Simulation summary

## unsupported ultrathin film of alpha-phase Ga₂O₃ (corundum, R3̄c) consisting of 10 cation layers parallel to (101̄0), 3 adsorbed H₂O per face per 67 Å² surface unit cell, indices based on a 5.0 × 5.0 × 13.4 Å unit cell
r2SCAN+rVV10 results
remark: not checked against measurements
effective co-ordination number of cation layer 1, counting inwards from each face and averaging the two: 4.9
effective co-ordination number of cation layer 2, counting inwards from each face and averaging the two: 5.4
effective co-ordination number of cation layer 3, counting inwards from each face and averaging the two: 5.5
effective co-ordination number of cation layer 4, counting inwards from each face and averaging the two: 5.7
effective co-ordination number of cation layer 5, counting inwards from each face and averaging the two: 5.7